compound; theory; average on-site IFC (Rb) [N/m]; average on-site IFC (U) [N/m]; average on-site IFC (O) [N/m]
cubic perovskite URbO3; r2SCAN+U; 56; 439; 120